Simulation summary

trigonal AlY3Sb4 (P3m1, No. 156)
functional: r2SCAN+rVV10
density ρ: 5.50 g/cm³
E_compound − E_competing phases: 20 meV/atom
cohesive energy (E_coh): 4.59 eV/atom
N(E_F): 0.12 per eV per atom

rhombohedral Ni3CaSe4 (R-3m, No. 166)
functional: r2SCAN
density ρ: 6.01 g/cm³
E_compound − E_competing phases: 87 meV/atom
cohesive energy (E_coh): 4.02 eV/atom

Na2Li2Mn2P2S (I4mm)
functional: r2SCAN
density ρ: 2.78 g/cm³
E_compound − E_competing phases: 19 meV/atom
cohesive energy (E_coh): 3.35 eV/atom

B2O2S (Cm)
functional: r2SCAN+rVV10
density ρ: 1.90 g/cm³
E_compound − E_competing phases: 63 meV/atom
cohesive energy (E_coh): 6.09 eV/atom

rhombohedral Ni4Mn12TaTi3Zr4 (R3, No. 146)
functional: r2SCAN
density ρ: 7.35 g/cm³
E_compound − E_competing phases: 54 meV/atom
cohesive energy (E_coh): 4.44 eV/atom
N(E_F): 0.79 per eV per atom

BaNiAlSi2 (R-3m)
functional: r2SCAN
density ρ: 4.61 g/cm³
E_compound − E_competing phases: 22 meV/atom
cohesive energy (E_coh): 4.45 eV/atom
N(E_F): 0.41 per eV per atom

Cu3Al20Sb21 (P1)
functional: r2SCAN
density ρ: 4.40 g/cm³
E_compound − E_competing phases: 50 meV/atom
cohesive energy (E_coh): 3.31 eV/atom

rhombohedral GaGdO2 (R-3m, No. 166)
functional: r2SCAN
density ρ: 6.72 g/cm³
E_compound − E_competing phases: 105 meV/atom
cohesive energy (E_coh): 5.82 eV/atom
N(E_F): 0.08 per eV per atom

triclinic IrAu3OF4 (P-1, No. 2)
functional: r2SCAN
density ρ: 10.66 g/cm³
E_compound − E_competing phases: 58 meV/atom
cohesive energy (E_coh): 3.55 eV/atom
N(E_F): 0.20 per eV per atom

In2N (P3m1)
functional: r2SCAN
density ρ: 6.87 g/cm³
cohesive energy (E_coh): 3.19 eV/atom
N(E_F): 0.14 per eV per atom

Ba2BeO3 (P-1)
functional: r2SCAN
density ρ: 5.90 g/cm³
cohesive energy (E_coh): 5.57 eV/atom

rhombohedral Bi7Rh7V6 (R3, No. 146)
functional: LDA
density ρ: 10.66 g/cm³
N(E_F): 0.64 per eV per atom

tetragonal iron(II) chromite
functional: r2SCAN+U+rVV10
density ρ: 5.06 g/cm³
E_compound − E_competing phases: -44 meV/atom
experimental value: FeCr2O4 (chromite, spinel, Fd-3m): density = 5.09 g/cm³ (X-ray density)

La2NbAg (Fm-3m)
functional: r2SCAN
density ρ: 7.19 g/cm³
E_compound − E_competing phases: 370 meV/atom
cohesive energy (E_coh): 4.06 eV/atom
N(E_F): 0.70 per eV per atom

tetragonal MnZrP2S (I4/mmm, No. 139)
functional: r2SCAN+rVV10
density ρ: 4.65 g/cm³
E_compound − E_competing phases: 154 meV/atom
cohesive energy (E_coh): 4.91 eV/atom
N(E_F): 0.22 per eV per atom

monoclinic ordered ScSn0.5Ge0.5 (C2/m, No. 12)
functional: r2SCAN
density ρ: 5.47 g/cm³
E_compound − E_competing phases: 38 meV/atom
cohesive energy (E_coh): 4.56 eV/atom
N(E_F): 0.45 per eV per atom